* an O vacancy in a stack of monoclinic ZrO2(010) between TiN(001) electrodes with 5.5 more O per nm², 7.1 Å from the electrode's outer plane at interface 1, in the monoclinic ZrO2, at a site bonded to 4 Zr, 9.2×10¹³ per cm²: HSE (remark: one site in one model) charge state q(EF = EF,electrode) 2 e, number of electrons transferred from the defect to the electrode (Bader) 0.90, minimum Zr–Zr separation across the vacancy 3.73 Å
* Ir(CH2CHCH2)2* + H* → Ir(CH2CHCH2)* + CH3CHCH2* on the Si-terminated IrSi(011) surface (b < a < c): rev-vdW-DF2 (remark: the saddle is only one stage's, and another may be higher; DFT didn't follow the whole path) length of the breaking Ir-C bond in the transition state 2.17 Å, r(C···H) of the newly forming bond in the transition structure 1.60 Å, ν‡ (magnitude of the imaginary frequency, fixed slab) 843 cm⁻¹, net charge on the adsorbate at the saddle point (Bader partitioning) -0.39 e, E_ZPE(TS) − E_ZPE(IS) -0.09 eV
* Si(001)–Si2N2O interface, Si atom (bonded to 1 O at 1.66 Å, 1 N at 1.80 Å and 2 Si at 2.37 to 2.45 Å; 0.8 Å into the Si from the interface) in a stack: HSE06 ΔSCF (remark: atoms' shifts narrowly missed their lab check; one small model of the interface; the frozen core made Si's shifts 12% too large in test molecules) ΔEB(Si 2p) referenced to the average line position inside the silicon 1.97 eV
* gas-phase reaction GeMe3(nBu) → GeHMe3 + C4H8, C4H8: 1-butene: CCSD(T)//PBE0-D3(BJ) (remark: not checked against measurements) ΔrH(298 K) 107.9 kJ/mol
* a free-standing (101) film of 8 cation layers cut from polar orthorhombic (Pca21) Hf0.5Zr0.5O2, polar axis c, Hf and Zr in alternate planes, 1×2 cell, with 3 × (OH⁻ added on the positive face and H⁺ added on the negative face) per 74 Å² cell: PBEsol on r2SCAN+rVV10 geometries (remark: not checked against measurements; includes the effect of the field from its faces' net charge) surface excess energy per unit area relative to the parent crystal and gaseous H2O at 0 K, averaged over both sides 1.084 J m⁻², relative energy (references: bulk monoclinic P21/c and free H2O, 0 K) 366.4 meV per cation, E_ads per charge pair put on the faces of the bare film by taking up H2O (negative if favourable) -2.291 eV
* Cu2O(100) with 5.6 bridging OH/nm² (model of native copper oxide), tricarbonyl(trimethylenemethane)ruthenium adsorbed, 1.43 nm² cell: transition-state theory on r2SCAN+rVV10 (remark: not checked against measurements) Arrhenius activation energy of molecular desorption at 250 °C 0.61 eV, log10 of the attempt frequency for molecular desorption in s⁻¹ at 250 °C 16.9, 150 °C rate constant for desorption as the intact molecule, as log10(k/s⁻¹) 9.7, 250 °C rate constant for desorption as the intact molecule, as log10(k/s⁻¹) 11.1, 350 °C rate constant for desorption as the intact molecule, as log10(k/s⁻¹) 12.0, 450 °C rate constant for desorption as the intact molecule, as log10(k/s⁻¹) 12.7
* amorphous oxide with a metal composition of In:Ga:Zn = 4:2:3, In atom (bonded to 6 O at 2.09 to 2.45 Å), defect-free, quenched sample 2: HSE06 on r2SCAN geometries (remark: such values missed their lab check, which had only other elements; a learned potential made the glass) ¹¹⁵In quadrupolar coupling constant C_Q 214 MHz
* Al(CH3)F adsorbed on Al-terminated γ-TiAl(110): optB88-vdW//rev-vdW-DF2 (remark: the same calculation in rev-vdW-DF2 missed its lab check) E_form using solid Al and CH4, HF and H2 gases as references -2.24 eV
* O_Te + V_Te pair on opposite faces of a free-standing 2H-MoTe2 monolayer: r2SCAN+rVV10 + SOC (remark: such values missed their lab check) ε(-/0) − Ev 0.96 eV, Ec − ε(-/0) 0.08 eV, (0/-1) transition level referenced to vacuum -3.99 eV
* the reaction RuCp2* + O* → Ru(Cp)* + cyclo[CH(O)CHCHCHCH]* on Ru(0001) precovered with 5.0 O per nm², 1.59 nm² cell: harmonic transition-state theory on optB88-vdW//rev-vdW-DF2 (remark: the same calculation in rev-vdW-DF2 missed its lab check on clean surfaces' barriers; a lower path, on which other bonds change too, may exist; the barrier may be too low, as DFT didn't follow the whole path; only an estimate, as no saddle converged; may be too fast, as any rise to the separated fragments isn't counted) log10 of the site-normalized forward rate constant in s⁻¹ at unit coverages, 200 °C -6.5, log10 of the site-normalized forward rate constant in s⁻¹ at unit coverages, 300 °C -3.1, log10 of the site-normalized forward rate constant in s⁻¹ at unit coverages, 400 °C -0.7
* gas-phase oxidative addition WCp2 + CH3OH → WH(CH3O)Cp2: r2SCAN-D4//ωB97X-D3(BJ) (remark: the same calculation in ωB97M-V missed its lab check on transition metals' reaction enthalpies; strong spin-orbit coupling is left out) reaction enthalpy ΔHr (298 K) -164.3 kJ/mol
* (2×1)-reconstructed Ge(100) surface with each dimer atom capped by a single H, band of the Ge-H stretch of GeH bonded to three Ge (8 modes per cell), 1.3 nm² cell: rev-vdW-DF2 mean bond length ⟨r⟩ of the stretching bonds 1.557 Å